r²SCAN+rVV10 predicts that Eu4PBr5 (C2/m) (remark: the magnetic order is undecided) has a max. atomic moment of 6.86 μ_B, a saturation magnetization of 1.00 T, a magnitude of the spin polarization at the Fermi level of 100 % and a magnetic energy difference ΔE = E_other − E_FM (lowest-energy other order) of 2 meV per magnetic atom.